Calculated properties

| Formula | Space group | System | Theory | Remark | Result |
|---|---|---|---|---|---|
| NH3-covered Si-terminated CoSi2(111) | - | 1.12 nm² cell | rev-vdW-DF2 | at best metastable in rev-vdW-DF2 | electron work function at a surface coverage of 5.4 nm⁻² 2.08 eV; Δq_Bader per adsorbate (mean, negative for electron gain) at 5.4 nm⁻² -0.10 e |
| Al3Sc | Pm-3m | free-standing 4.01 nm thick (111) film, 17 atomic layers | RPBE on rescaled r²SCAN geometries | this method missed its lab check on elements' work functions | electron work function 4.19 eV |
| adlayer of atomic Si on Si-terminated TiSi(210) (axes b < c < a) | - | 0.97 nm² cell | rev-vdW-DF2 | - | electron work function at a surface coverage of 16.4 nm⁻² 4.58 eV; Δq_Bader per adsorbate (mean, negative for electron gain) at 16.4 nm⁻² -0.13 e |
| F-adsorbed Cu(111) (θ = 9.1 F/nm², initially adsorbate-free surface) | - | 0.66 nm² cell | r²SCAN+rVV10 | this method missed its lab check on level shifts | φ 6.84 eV; shift in work function (ΔΦ) caused by the surface modification 1.90 eV |